Simulation summary

PBE predicts that Sr2Pb2Bi2AsCl3 in Cm (remark: doubtful: the cell and its end members may not have kept one structure) has an energy of mixing from Sr2Pb2As3Cl3 and Sr2Pb2Bi3Cl3 in the Cm structure of 0.034 meV/atom.